Simulation summary

Cd<sub>2</sub>HgSTe<sub>2</sub> in #44 by MACE-MPA-0 (machine-learned potential) => lowest zone-center optical phonon frequency (negative if imaginary) 24.42 1/cm
ordered In<sub>0.25</sub>Ga<sub>0.75</sub>N in #160, sheared by +0.75% between the [1-100] and [11-20] axes by GFN1-xTB (tight binding) => lowest zone-center optical phonon frequency (negative if imaginary) 59.05 1/cm